DFT results

## non-crystalline SiO<sub>2</sub> with 4.1 surface OH groups per square nanometer, reaction O-[C5H13O2Si]* + Hf(OtBu)4 → O-Hf(OtBu)3* + [C5H13O2Si]OtBu (Hf(OtBu)4 = tetrakis(tert-butoxo)hafnium) at a full inhibitor layer of trimethoxy(propyl)silane (bound by Si(nPr)(OMe)3 + H* → SiC5H13O2* + CH4O; 2.8 per nm²), less one molecule per cell,, A = 1.45 nm² per cell
rev-vdW-DF2//r2SCAN+rVV10 results
remark: not checked against measurements; an unconfirmed saddle; one patch of a glass that a learned potential made; the slab has a lower form
apparent barrier (transition state vs. separated reactants): 1.71 eV